GeN2U2 (P-3m1, #164); DFT-PBE; magnetic moment per atom: 0.00 Bohr magnetons per atom
CuCrF5 (C2/c); r2SCAN+U (remark: the magnetic order is undecided); magnetic moment per atom: 0.00 Bohr magnetons per atom
Th3Co4Si4 (Immm); DFT-PBE; magnetic moment per atom: 0.05 Bohr magnetons per atom
F6O2Pd5 (P-42m, #111); DFT-r2SCAN (remark: the magnetic order is undecided); magnetic moment per atom: 0.04 Bohr magnetons per atom
CrFeCoB4 (Imm2); DFT-PBE; magnetic moment per atom: 0.10 Bohr magnetons per atom
O13Sb6 (C2, #5); DFT-r2SCAN; magnetic moment per atom: 0.00 Bohr magnetons per atom
MoTi (Pm-3m, #221); DFT-r2SCAN; magnetic moment per atom: 0.00 Bohr magnetons per atom
La2AgRuO6 (Pnnm); DFT-r2SCAN; magnetic moment per atom: 0.00 Bohr magnetons per atom
Th3P4 (I-43d); DFT-r2SCAN; magnetic moment per atom: 0.00 Bohr magnetons per atom
AlCuZr (Imma, #74); DFT-PBEsol; magnetic moment per atom: 0.20 Bohr magnetons per atom
Ta3VOs2Ge3 (Amm2); DFT-r2SCAN; magnetic moment per atom: 0.00 Bohr magnetons per atom
InPt2Y (P63/mmc, #194); DFT-PBE; magnetic moment per atom: 0.00 Bohr magnetons per atom
Na4AuSb2 (R-3m); DFT-r2SCAN; magnetic moment per atom: 0.00 Bohr magnetons per atom
Mn2O5Sr2 (Pbam, #55); r2SCAN+U; magnetic moment per atom: 0.00 Bohr magnetons per atom
NbNTe (Pmmn); DFT-r2SCAN; magnetic moment per atom: 0.00 Bohr magnetons per atom
ILuO (P4/nmm, #129); r2SCANh; magnetic moment per atom: 0.00 Bohr magnetons per atom
AgCl4U (P3, #143); r2SCAN+rVV10; magnetic moment per atom: 0.17 Bohr magnetons per atom
LiCuNb2Se4 (Pnnm); r2SCAN+rVV10; magnetic moment per atom: 0.00 Bohr magnetons per atom
Ir3Os2Ta4V7 (P1, #1); DFT-r2SCAN; magnetic moment per atom: 0.00 Bohr magnetons per atom
CsF4Ti (Pmma, #51); r2SCAN+rVV10; magnetic moment per atom: 0.00 Bohr magnetons per atom
BCdTi (P63/mmc, #194); DFT-r2SCAN; magnetic moment per atom: 0.00 Bohr magnetons per atom
Nb2Ni21Be6 (Fm-3m); DFT-r2SCAN; magnetic moment per atom: 0.00 Bohr magnetons per atom
NpReB4 (Pbam); DFT-PBEsol (remark: the magnetic order is undecided); magnetic moment per atom: 0.00 Bohr magnetons per atom
Ag3S4V (P-43m, #215); DFT-PBE; magnetic moment per atom: 0.00 Bohr magnetons per atom